{"formula": "α-cristobalite SiO2(101) with 4.9 single silanols per nm², after replacing 3.7 OH per nm² by Cl", "case": "reaction OH(surface) + 1/2 Cl2(g) → Cl(surface) + 1/2 O2(g) + 1/2 H2(g), 1.63 nm² cell", "xc": "r2SCAN+rVV10", "remark": "not checked against measurements", "average ΔE of reaction over the coverage range from zero to the present coverage [eV]": 1.71}
{"formula": "initially bare Al(111), after adsorbing 4.8 I per nm²", "case": "reaction HI(g) → I(surface) + 1/2 H2(g), 0.83 nm² cell", "xc": "RPBE//r2SCAN+rVV10", "remark": "r2SCAN+rVV10 missed its lab check", "average ΔE of reaction over the coverage range from zero to the present coverage [eV]": -0.93}
{"formula": "AlN(10-10), with one NH2 on each top Al and one H on each top N, after replacing 1.1 NH2 per nm² by Cl", "case": "reaction NH2(surface) + HCl(g) → Cl(surface) + NH3(g), cell area 0.93 nm²", "xc": "RPA@PBEsol//r2SCAN+rVV10", "remark": "not checked against measurements", "average ΔE of reaction over the coverage range from zero to the present coverage [eV]": -1.02}
{"formula": "initially clean monoclinic ZrO2(-111) with 3.0 O per nm² each replaced by 2 F", "case": "reaction O(surface) + 2 HF(g) → 2 F(surface) + H2O(g), cell area 1.33 nm²", "xc": "rev-vdW-DF2//r2SCAN+rVV10", "remark": "not checked against measurements", "average ΔE of reaction over the coverage range from zero to the present coverage [eV]": -2.07, "avg. reaction energy, initial coverage 1.5 nm⁻², final coverage as stated [eV]": -1.85}
{"formula": "(10-10) face of beta-Si3N4, initially unpassivated, after 0.8 N per square nanometer are each substituted with 3 Cl", "case": "reaction N(surface) + 3/2 Cl2(g) → 3 Cl(surface) + 1/2 N2(g), cell area 1.32 nm²", "xc": "rev-vdW-DF2//r2SCAN+rVV10", "remark": "not checked against measurements; a rebuilt layer, which a real surface needn't reach", "average ΔE of reaction over the coverage range from zero to the present coverage [eV]": -8.92}
{"formula": "molybdenum (100) surface, bare before adsorption, with 1.3 × 10¹⁴ N atoms/cm² adsorbed", "case": "reaction NH3(g) → N(surface) + 3/2 H2(g), cell area 0.79 nm²", "xc": "RPBE//r2SCAN+rVV10", "remark": "r2SCAN+rVV10 missed its lab check; r2SCAN+rVV10's magnetism here may be an artefact", "average ΔE of reaction over the coverage range from zero to the present coverage [eV]": -1.10}
{"formula": "Cl/NiSi(010) (coverage 3.5 atoms nm⁻², clean starting surface, Pnma cell with b shortest)", "case": "reaction 1/2 Cl2(g) → Cl(surface), cell area 1.13 nm²", "xc": "rev-vdW-DF2//r2SCAN+rVV10", "remark": "not checked against measurements; the starting surface has a lower form", "average ΔE of reaction over the coverage range from zero to the present coverage [eV]": -2.23, "avg. reaction energy, initial coverage 0.9 nm⁻², final coverage as stated [eV]": -2.19}
{"formula": "silver (111) surface, bare before adsorption, with 1.2 × 10¹⁴ I atoms/cm² adsorbed", "case": "reaction I(g) → I(surface), cell area 0.86 nm²", "xc": "RPBE//r2SCAN+rVV10", "remark": "r2SCAN+rVV10 missed its lab check", "average ΔE of reaction over the coverage range from zero to the present coverage [eV]": -1.92}
{"formula": "(010) surface of β-Ga2O3, hydroxylated with 5.8 terminal and 5.8 bridging OH groups per nm², following adsorption of 2.9 HCl per nm²", "case": "reaction HCl(g) → HCl(surface, split or whole), cell area 1.37 nm²", "xc": "r2SCAN+rVV10", "remark": "not checked against measurements", "average ΔE of reaction over the coverage range from zero to the present coverage [eV]": -1.47, "avg. reaction energy, initial coverage 1.5 nm⁻², final coverage as stated [eV]": -1.32}
{"formula": "HF-adsorbed InP(110) (surface density 6.1 HF nm⁻², no preadsorbed species)", "case": "reaction HF(g) → HF(surface, split or whole), cell area 1.47 nm²", "xc": "RPBE//r2SCAN+rVV10", "remark": "r2SCAN+rVV10 missed its lab check on metals", "average ΔE of reaction over the coverage range from zero to the present coverage [eV]": -0.58, "avg. reaction energy, initial coverage 4.1 nm⁻², final coverage as stated [eV]": -0.32}
{"formula": "initially bare Ge(100), with buckled dimers (p(2×2)), after adsorbing 6.3 H per nm²", "case": "reaction H(g) → H(surface), 1.28 nm² cell", "xc": "RPBE//r2SCAN+rVV10", "remark": "r2SCAN+rVV10 missed its lab check on metals", "average ΔE of reaction over the coverage range from zero to the present coverage [eV]": -2.67}
{"formula": "HCl-adsorbed MgO(100) (surface density 2.8 HCl nm⁻², no preadsorbed species)", "case": "reaction HCl(g) → HCl(surface, split or whole), cell area 1.41 nm²", "xc": "HSE06//r2SCAN+rVV10", "remark": "not checked against measurements; a rebuilt layer, which a real surface needn't reach", "average ΔE of reaction over the coverage range from zero to the present coverage [eV]": -1.26, "avg. reaction energy, initial coverage 0.7 nm⁻², final coverage as stated [eV]": -1.28}
{"formula": "copper (110) surface, bare before adsorption, with 16.7 × 10¹⁴ O atoms/cm² adsorbed", "case": "reaction 1/2 O2(g) → O(surface), cell area 0.72 nm²", "xc": "rev-vdW-DF2//r2SCAN+rVV10", "remark": "r2SCAN+rVV10 missed its lab check; a rebuilt layer, which a real surface needn't reach; r2SCAN+rVV10's magnetism here may be an artefact", "average ΔE of reaction over the coverage range from zero to the present coverage [eV]": -1.49, "avg. reaction energy, initial coverage 11.2 nm⁻², final coverage as stated [eV]": -1.10}
{"formula": "Si0.5Ge0.5(100)-(2×1) with one H per dimer atom, after adsorption of 3.3 HCl per nm²", "case": "reaction HCl(g) → HCl(surface, split or whole), cell area 1.23 nm²", "xc": "HSE06//r2SCAN+rVV10", "remark": "r2SCAN+rVV10 missed its lab check on metals; a rebuilt layer, which a real surface needn't reach; one random arrangement of the alloy", "average ΔE of reaction over the coverage range from zero to the present coverage [eV]": -0.61, "avg. reaction energy, initial coverage 2.4 nm⁻², final coverage as stated [eV]": -0.46}
{"formula": "rearranged form of bare monoclinic HfO2(001), after adsorbing 2.8 HF per nm²", "case": "reaction HF(g) → HF(surface, split or whole), 1.05 nm² cell", "xc": "(RPA+rSE)@PBEsol//r2SCAN+rVV10", "remark": "not checked against measurements; a rebuilt layer, which a real surface needn't reach; rSE may overbind here", "average ΔE of reaction over the coverage range from zero to the present coverage [eV]": -2.55}
{"formula": "Si(100)-(2×1):H (one H on each dimer atom) after adsorbing 1.7 HCl per nm²", "case": "reaction HCl(g) → HCl(surface, split or whole), cell area 1.18 nm²", "xc": "RPBE//r2SCAN+rVV10", "remark": "r2SCAN+rVV10 missed its lab check on metals; a rebuilt layer, which a real surface needn't reach", "average ΔE of reaction over the coverage range from zero to the present coverage [eV]": -0.53, "avg. reaction energy, initial coverage 0.8 nm⁻², final coverage as stated [eV]": -0.50}